Calculated properties

Formula & Symmetry & System & Functional & Remark & Aluminum-27 nuclear quadrupole coupling eQV_zz/h [MHz] \\
\hline
α-Al₂O₃ & R-3c & N-C pair (N_O–C_Al), charge -1, spin 1/2, about C1 symmetry, nucleus: Al with 6 O at 1.75 to 2.13 Å, 3.12 Å from the atom with the most spin & PBEsol on HSE06 geometries & this charge is never the stable one; the sign means little, as η is near 1 & -7.77 \\
AlN & - & Ge dopant on a N site (Ge_N), charge +1, spin 1, about Cs symmetry, nucleus: Al with 3 N at 1.86 to 1.88 Å and 1 Ge at 2.28 Å, 2.28 Å from the atom with the most spin & r2SCAN on HSE06 geometries & the sign means little, as η is near 1 & -4.49 \\